DFT results

Crystal; Space group; Theory; Calculated smallest valence-to-conduction band gap at the same k-point [eV]
C6H6N4O2; P-1, No. 2; HISS; 4.705